crystal	symmetry	system	theory	remark	result
Hf₃GeO	#63	-	SevenNet-l3i5 (machine-learned potential)	-	E_form -1.40 eV per atom
Mg₆Co₂Ag	#164	-	DFT (PBEsol)	-	DOS near EF (about ±0.2 eV) 0.604 states/eV per atom; spin polarization P close to the Fermi level -3.98 %; Voigt–Reuss–Hill shear modulus 28.08 GPa; polycrystalline Young's modulus (Hill) 73.65 GPa; elastic stiffness coefficient c11 123.8 GPa; elastic stiffness coefficient c12 45.55 GPa
ordered AgInS₁.₅Te₀.₅	#5	-	DFT (PBEsol)	-	mean atomic volume 25.8 Å^3/atom
YGaI₂Cl₂	#2	+2% (001) biaxial strain, out-of-plane dimension fixed	TM	-	calculated direct band gap 1.906 eV
SrCaMg4Al4N8	P1	+2.25% biaxial strain in the (001) plane, other dimensions held	vdW-DF2	-	elastic strain energy 10.69 meV per atom; avg. in-plane stress (+ = tension) 5.803 GPa
MgTiTe₂	#194	-	r2SCANh	-	calculated direct band gap 0.535 eV
Ag2CdSiS4	I-42m	-	DFT (PBEsol)	-	lowest optical phonon frequency at Γ (imaginary shown as negative) 36.51 1/cm
Sc₂SSe₂	#160	-	vdW-DF2	-	elastic stiffness coefficient c13 10.91 GPa; elastic stiffness coefficient c33 37.05 GPa; elastic stiffness coefficient c44 6.28 GPa; Poisson's ratio νH in the Hill approximation 0.281
Ni₃Ag	#221	-	DFT (r2SCAN)	-	spin polarization P close to the Fermi level -70.20 %; maximum local spin moment 0.603 Bohr magnetons
SrZnIn₃	#107	-	TM	doubtful: it includes the strain energy of another functional's geometry	E_form -0.31 eV per atom
Sc₄CoCu₃	#123	-	AM05	-	mean atomic volume 16.1 Å^3/atom
wurtzite Si₀.₅Ge₀.₅	#186	-	GFN1-xTB (tight binding)	-	mean atomic volume 23.2 Å^3/atom
Fe₂AlSi	#123	-	LDA (VWN)	-	DOS near EF (about ±0.2 eV) 0.884 states/eV per atom; Fermi-surface average of vF 2.789 10⁵ m/s
Ta₂CrFeRu₂	#12	-	DFT (PBEsol)	-	DOS near EF (about ±0.2 eV) 1.035 states/eV per atom; spin polarization P close to the Fermi level -13.03 %; maximum local spin moment 1.287 Bohr magnetons
NpNi₂Si₂	#139	-	OFR2	not the ground state	mean atomic volume 14.6 Å^3/atom
Ni₃AgSn₂Sb	#8	at p = 16 GPa	DFT (r2SCAN)	-	DOS near EF (about ±0.2 eV) 0.366 states/eV per atom